{"formula": "SiO2", "case": "(0001) slab, thickness ≈ 7 Å", "xc": "DFT-PBE", "electron affinity [eV]": 5.0}
{"formula": "Zr2MgO5", "sg": "Cmcm", "case": "(0 0 1) surface, 15.6 Å thick film", "xc": "DFT-PBE", "electron affinity [eV]": 1.5}
{"formula": "rutile TiO2", "case": "(1 0 0) surface, 11.6 Å thick film", "xc": "DFT-PBE", "electron affinity [eV]": 5.6, "experiment": "TiO2 (rutile, P42/mnm): electron affinity 3.9 eV (approximate)"}
{"formula": "MgZnO2", "sg": "R3m", "case": "(11-20) surface, 8.2 Å film", "xc": "DFT-HSE06", "electron affinity [eV]": 3.3}